Calculated properties

According to hybrid DFT (HSE06), Ge_P in ordered Ga0.75Al0.25P (P-43m, cubic) (an ordered alloy) (remark: not checked against measurements) has a zero phonon line (electron capture at charge 0) of 1.81 eV, a relaxation energy (electron capture at charge 0) of 0.33 eV, a mean phonon energy (electron capture at charge 0) of 37 meV, a lower bound on the Huang Rhys factor (electron capture at charge 0) of 9.0, a classical barrier to nonradiative capture (electron capture at charge 0) of 1.62 eV and an emission peak if radiative (electron capture at charge 0) of 1.47 eV.

At the r2SCAN+rVV10 with HSE06 band edges level, Ti_i in CdI2-type hafnium disulfide (remark: a lower state may be missing; a charge may not be stable) shows a zero phonon line (electron capture at charge +3) of 0.95 eV, a relaxation energy (electron capture at charge +3) of 0.22 eV, a mean phonon energy (electron capture at charge +3) of 36 meV, a lower bound on the Huang Rhys factor (electron capture at charge +3) of 6.0, a classical barrier to nonradiative capture (electron capture at charge +3) of 0.62 eV and an emission width at 300 K (electron capture at charge +3) of 0.27 eV.

At the r2SCAN with HSE06 band edges + a polaron self-interaction correction level, Li on Si's site in ZrSiO4 (I41/amd) (remark: an unsure finite-size correction) shows a zero phonon line (electron capture at charge -2) of 4.26 eV, a relaxation energy (electron capture at charge -2) of 1.51 eV, a mean phonon energy (electron capture at charge -2) of 64 meV, a lower bound on the Huang Rhys factor (electron capture at charge -2) of 23.4, a classical barrier to nonradiative capture (electron capture at charge -2) of 1.26 eV and an emission width at 300 K (electron capture at charge -2) of 0.80 eV.

According to DD-RSH-CAM, Nb_Ga in luzonite-type Ga0.75Al0.25As (an ordered alloy) has a zero phonon line (electron capture at charge +1) of 1.49 eV, a relaxation energy (electron capture at charge +1) of 0.13 eV, a mean phonon energy (electron capture at charge +1) of 30 meV, a lower bound on the Huang Rhys factor (electron capture at charge +1) of 4.5, a classical barrier to nonradiative capture (electron capture at charge +1) of 3.40 eV and an emission peak if radiative (electron capture at charge +1) of 1.35 eV.